Task: estimate the r²SCAN result for TaNb3O8 [Pmmm] (+1.5% biaxial strain in the (001) plane, other dimensions held).
Answer: average nearest-neighbor distance 2.034 Å, shortest Ta–X distance (X in the first shell) 1.998 Å and largest Ta–ligand distance in the first coordination shell 2.074 Å

Task: estimate the PBE+D3(BJ) result for ordered SnS0.6Se1.4 [Cm] (+3.6% shear deformation between [010] and [100]).
Answer: average nearest-neighbor distance 2.639 Å, shortest Sn–X distance (X in the first shell) 2.582 Å and largest Sn–ligand distance in the first coordination shell 2.762 Å

Task: estimate the r²SCAN result for GaAl2B2As5 [Imm2] (-3% uniaxial strain along [100], other dimensions held).
Answer: average nearest-neighbor distance 2.258 Å, shortest As–X distance (X in the first shell) 2.136 Å and largest As–ligand distance in the first coordination shell 2.390 Å

Q: What does PBEsol give for a sheet of InSScTe2 (biaxially strained in plane by +1%)?
A: The average nearest-neighbor distance is 2.748 Å, the thickness excluding van der Waals radii is 6.440 Å, the shortest Te–X distance (X in the first shell) is 2.816 Å and the largest Te–ligand distance in the first coordination shell is 3.100 Å.

Task: estimate the r²SCAN result for Hf4N7Ti3 [C2/m] (uniaxial ε_[010] = +2%, ε⊥ = 0).
Answer: average nearest-neighbor distance 2.172 Å, shortest Ti–X distance (X in the first shell) 2.159 Å and largest Ti–ligand distance in the first coordination shell 2.283 Å

Task: estimate the PBE+D3(BJ) result for Mo3ReS7Te [Cm] (biaxially strained by +2.25% in the (100) plane, cell otherwise fixed).
Answer: average nearest-neighbor distance 2.430 Å, shortest Mo–X distance (X in the first shell) 2.410 Å and largest Mo–ligand distance in the first coordination shell 2.452 Å

Task: estimate the PBE+D3(BJ) result for As2I2MoTa [Cm] (uniaxial ε_[010] = +2%, ε⊥ = 0).
Answer: average nearest-neighbor distance 2.630 Å, shortest Mo–X distance (X in the first shell) 2.551 Å and largest Mo–ligand distance in the first coordination shell 2.783 Å

Task: estimate the PBEsol result for V2O5 [I4/mmm] (on the lattice of Ta2O5).
Answer: average nearest-neighbor distance 1.908 Å and average distance from the V site to its 5 nearest neighbors 1.918 Å

Task: estimate the PBEsol result for InSc3N4 [Pmn21] (on the lattice of InGa3N4).
Answer: average nearest-neighbor distance 1.983 Å and average distance from the Sc site to its 4 nearest neighbors 1.983 Å

Task: estimate the PBEsol result for ordered W0.75Mo0.25O3 [P4] (biaxially strained by -1.5% in the (001) plane, cell otherwise fixed).
Answer: average nearest-neighbor distance 1.823 Å, shortest W–X distance (X in the first shell) 1.752 Å and largest W–ligand distance in the first coordination shell 1.899 Å

Task: estimate the PBE result for PtNi3Ge4 [Pm] (+1% biaxial strain in the (100) plane, other dimensions held).
Answer: average nearest-neighbor distance 2.404 Å, shortest Pt–X distance (X in the first shell) 2.466 Å and largest Pt–ligand distance in the first coordination shell 2.959 Å

Task: estimate the PBEsol result for ε-CoSi (biaxially strained by -4.5% in the (001) plane, cell otherwise fixed).
Answer: average nearest-neighbor distance 2.223 Å, shortest Si–X distance (X in the first shell) 2.223 Å and largest Si–ligand distance in the first coordination shell 2.680 Å

Task: estimate the r²SCAN result for InPd2Sr2 [C2/c] (biaxially strained by +4.5% in the (100) plane, cell otherwise fixed).
Answer: average nearest-neighbor distance 2.995 Å, shortest In–X distance (X in the first shell) 2.822 Å and largest In–ligand distance in the first coordination shell 2.833 Å

Q: What does PBE+D3(BJ) give for W2Mo2SSe7 [P3m1] (-2.4% biaxial strain in the (0001) plane, other dimensions held)?
A: The average nearest-neighbor distance is 2.496 Å, the shortest S–X distance (X in the first shell) is 2.397 Å and the largest S–ligand distance in the first coordination shell is 2.397 Å.

Q: What does PBE+D3(BJ) give for ordered WSe1.25Te0.75 [P3m1] (biaxially strained by -3.6% in the (0001) plane, cell otherwise fixed)?
A: The average nearest-neighbor distance is 2.565 Å, the shortest Se–X distance (X in the first shell) is 2.517 Å and the largest Se–ligand distance in the first coordination shell is 2.528 Å.

Q: What does rev-vdW-DF2 give for a sheet of GeSb2Se2Te2 (+2.4% biaxial strain in its plane)?
A: The average nearest-neighbor distance is 2.896 Å, the thickness excluding van der Waals radii is 10.59 Å, the shortest Se–X distance (X in the first shell) is 2.697 Å and the largest Se–ligand distance in the first coordination shell is 2.850 Å.

Task: estimate the LDA result for Co3Ni2Si10 [C2/m] (+4.5% shear deformation between [100] and [010]).
Answer: average nearest-neighbor distance 2.271 Å, shortest Ni–X distance (X in the first shell) 2.282 Å and largest Ni–ligand distance in the first coordination shell 2.322 Å

Q: What does PBEsol give for HfO4Si [I41/amd] (+1.5% shear deformation between [110] and [001])?
A: The average nearest-neighbor distance is 1.709 Å, the shortest Hf–X distance (X in the first shell) is 2.098 Å and the largest Hf–ligand distance in the first coordination shell is 2.259 Å.

Task: estimate the PBEsol result for As2GaK2Na [Ibam] (biaxially strained by -3% in the (001) plane, cell otherwise fixed).
Answer: average nearest-neighbor distance 2.826 Å, shortest Na–X distance (X in the first shell) 2.889 Å and largest Na–ligand distance in the first coordination shell 3.340 Å

Q: What does PBE give for In4Ga3AlN8 [Pm] (+1.5% shear strain between [001] and [010])?
A: The average nearest-neighbor distance is 2.012 Å, the shortest In–X distance (X in the first shell) is 2.110 Å and the largest In–ligand distance in the first coordination shell is 2.239 Å.

Task: estimate the PBE result for Ba3O9Ti2Zr [Pmm2] (+1.12% shear deformation between [010] and [100]) (remark: doubtful: the cell may not be fully relaxed).
Answer: average nearest-neighbor distance 2.130 Å, shortest Ti–X distance (X in the first shell) 1.811 Å and largest Ti–ligand distance in the first coordination shell 2.061 Å

Task: estimate the PBE result for GaInO4Zn [R3m] (biaxially strained by +1.5% in the (0001) plane, cell otherwise fixed).
Answer: average nearest-neighbor distance 2.027 Å, shortest O–X distance (X in the first shell) 1.967 Å and largest O–ligand distance in the first coordination shell 2.243 Å

Task: estimate the r²SCAN result for ScAu2FeO4 [C2/m] (+1% biaxial strain in the (001) plane, other dimensions held).
Answer: average nearest-neighbor distance 2.062 Å, shortest Fe–X distance (X in the first shell) 2.074 Å and largest Fe–ligand distance in the first coordination shell 2.075 Å

Task: estimate the PBE result for C6SnTi5 [C2/m] (lattice fixed to that of Ti5SnN6).
Answer: average nearest-neighbor distance 2.139 Å and average distance from the C site to its 6 nearest neighbors 2.172 Å

Q: What does PBE give for ordered Hf0.5Ti0.5O2 [P-421m] (uniaxial ε_[100] = +1%, ε⊥ = 0)?
A: The average nearest-neighbor distance is 1.987 Å, the shortest O–X distance (X in the first shell) is 1.947 Å and the largest O–ligand distance in the first coordination shell is 2.098 Å.

Q: What does PBE+D3(BJ) give for ordered In0.25Ga0.75S [P3m1] (lattice fixed to that of InGa3Se4)?
A: The average nearest-neighbor distance is 2.454 Å and the average distance from the S site to its 3 nearest neighbors is 2.454 Å.

Task: estimate the PBEsol result for NiSi [Pnma] (lattice fixed to that of TiSi).
Answer: average nearest-neighbor distance 2.294 Å and average distance from the Ni site to its 7 nearest neighbors 2.596 Å

Task: estimate the PBE result for a sheet of ordered SnSSe0.5Te0.5 (remark: doubtful: the cells may differ in a second way, such as a distortion that only some of them made, so their differences needn't come from the stated change).
Answer: average nearest-neighbor distance 2.695 Å, thickness excluding van der Waals radii 3.353 Å, unit-cell parameter a 3.811 Å, lattice constant b 6.707 Å and average distance from the Sn site to its 6 nearest neighbors 2.736 Å

Q: What does PBE give for Ba2O6SnTi [P4/mmm] (biaxially strained by +4.5% in the (001) plane, cell otherwise fixed)?
A: The average nearest-neighbor distance is 2.248 Å, the shortest Ba–X distance (X in the first shell) is 2.922 Å and the largest Ba–ligand distance in the first coordination shell is 3.044 Å.

Task: estimate the PBEsol result for AgZn [P4/mmm] (+4.5% shear deformation between [110] and [001]).
Answer: average nearest-neighbor distance 2.641 Å, shortest Ag–X distance (X in the first shell) 2.641 Å and largest Ag–ligand distance in the first coordination shell 2.757 Å

Q: What does PBEsol give for Fe2O4Zn [I41/amd] (lattice fixed to that of CdFe2O4)?
A: The average nearest-neighbor distance is 2.035 Å and the average distance from the Zn site to its 4 nearest neighbors is 2.056 Å.

Task: estimate the PBEsol result for PSiSr [R3] (lattice fixed to that of SrSiAs).
Answer: average nearest-neighbor distance 2.649 Å and average distance from the P site to its 3 nearest neighbors 2.518 Å